Calculated properties

formula; system; theory; remark; single-point removal energy of neutral H with no geometry optimization [eV]
a-HfO2 with OH at 6.7 per 100 Å²; recoil ejection of H from the surface, topmost H, bonded to 1 surface O atom, initial velocity along the outward normal, 1.19 nm² supercell, T = 0 K; HSE06 on r2SCAN geometries; "not checked against measurements; a learned potential made the glass"; 5.14